Computed values

## PF3 (Ama2)
GW (G₀W₀@r2SCAN) results
remark: doubtful: the result may owe much to the strain of another method's geometry
reflectance R at λ = 589 nm: 2.219 %
n at 589 nm: 1.350
n at 193 nm: 1.410
Im(ñ) at 193 nm: 0.000

## IrLaLu₅Se₂ (Amm2, no. 38), same cell size and shape as LaLu₅IrTe₂
r2SCAN+SOC results
calculated bandgap energy: 0.00 eV

## KNb₂O₆Y (I4̄2m, no. 121), same cell size and shape as KLaNb₂O₆
PBEsol results
mean density of states in a window of roughly ±0.2 eV centred on EF: 0.387 states/eV per atom

## Nb2CoAl3 (Cmmm)
PBEsol+DMFT results
largest paramagnetic-state d-shell local moment at long times: 0.624 μ_B
maximum instantaneous local moment of a d shell: 1.728 μ_B
m*/m_band: 1.641